Simulation summary

Q: What does GGA-PBEsol give for B2 NiMn ([001] axis strained uniaxially by +2%)?
A: The electronic density of states near the Fermi level (within about 0.2 eV) is 0.758 states/eV per atom, the average electron speed at the Fermi level is 3.336 10⁵ m/s, the spin polarization near EF is -63.14 %, the maximum spin magnetic moment on a single atom is 3.425 μ_B, the strain energy is 0.103 meV per atom and the uniaxial normal stress (compression negative) is 0.664 GPa.

Task: estimate the vdW-DF2 result for MnNbCo4 (F-43m).
Answer: electronic density of states near the Fermi level (within about 0.2 eV) 1.221 states/eV per atom, spin polarization near EF -52.01 % and maximum spin magnetic moment on a single atom 3.318 μ_B

Task: estimate the HSE result for NiAgCu2 (P2/m) (+2% biaxial strain in the (100) plane).
Answer: electronic density of states near the Fermi level (within about 0.2 eV) 0.275 states/eV per atom and average electron speed at the Fermi level 9.257 10⁵ m/s

Q: What does SOGGA give for AgCo8 (I4/mmm)?
A: The electronic density of states near the Fermi level (within about 0.2 eV) is 0.973 states/eV per atom, the spin polarization near EF is -67.77 % and the maximum spin magnetic moment on a single atom is 1.638 μ_B.